- Ag5Zn2 [P-1]: PBEsol density of states N(E) averaged over approximately E_F ± 0.2 eV 0.266 states/eV per atom
- MnN2Pd [I-42d], in the MnNiN2 lattice: PBEsol density of states N(E) averaged over approximately E_F ± 0.2 eV 0.558 states/eV per atom
- Rb2N2F [C2/m]: LDA density of states N(E) averaged over approximately E_F ± 0.2 eV 0.487 states/eV per atom
- Ag3Ni2Y3 [P-62m]: AM05 density of states N(E) averaged over approximately E_F ± 0.2 eV 0.718 states/eV per atom
- Mg6BiSbN [F-43m], +1% biaxial strain in the (001) plane: LDA density of states N(E) averaged over approximately E_F ± 0.2 eV 0.385 states/eV per atom
- NbRu8 [I4/mmm]: r2SCAN density of states N(E) averaged over approximately E_F ± 0.2 eV 1.106 states/eV per atom
- 1T-zirconium ditelluride: LDA+SOC density of states N(E) averaged over approximately E_F ± 0.2 eV 0.341 states/eV per atom, Fermi velocity averaged over the Fermi surface 4.419 10⁵ m/s
- gallium selenide [Fm-3m]: r2SCAN density of states N(E) averaged over approximately E_F ± 0.2 eV 0.408 states/eV per atom, Fermi velocity averaged over the Fermi surface 9.795 10⁵ m/s
- Co5Cr [P4/mmm]: mBEEF density of states N(E) averaged over approximately E_F ± 0.2 eV 0.665 states/eV per atom, DOS spin polarization near E_F -24.51 %, highest spin moment of any atom 1.814 Bohr magnetons
- Tl2Te5 [C2/m]: mTASK density of states N(E) averaged over approximately E_F ± 0.2 eV 0.259 states/eV per atom
- AuBa [Pnma]: TM density of states N(E) averaged over approximately E_F ± 0.2 eV 0.646 states/eV per atom
- Mg3Te4Y [Cmmm]: WC density of states N(E) averaged over approximately E_F ± 0.2 eV 0.378 states/eV per atom
- cubic SbTi3: LDA density of states N(E) averaged over approximately E_F ± 0.2 eV 1.742 states/eV per atom
- IrMo3V4 [P4/mmm]: PBEsol density of states N(E) averaged over approximately E_F ± 0.2 eV 0.880 states/eV per atom
- Bi2MgPb [P4/mmm]: r2SCAN density of states N(E) averaged over approximately E_F ± 0.2 eV 0.444 states/eV per atom, Fermi velocity averaged over the Fermi surface 8.988 10⁵ m/s
- BaMoS3 [Pm-3m]: rMS-RPBEl density of states N(E) averaged over approximately E_F ± 0.2 eV 0.525 states/eV per atom